DFT results

Crystal & Symmetry & Case & Method & Remark & top zone-centre optical mode [cm⁻¹] \\
\hline
TiW & Cmmm, No. 65 & +0.8% equibiaxial strain in (010) & MACE-MPA-0 (machine-learned potential) & without LO-TO splitting & 214 \\
TaReAl$_{10}$ & P312, No. 149 & - & PET-OMat-S (machine-learned potential) & without LO-TO splitting & 382 \\